Calculated properties

Crystal	Symmetry	Method	Remark	Highest zone-center phonon frequency [cm⁻¹]
ZnGa2SnN4	I-42m	PET-MAD-S 1.6+D3(BJ) (machine-learned potential)	without LO-TO splitting	684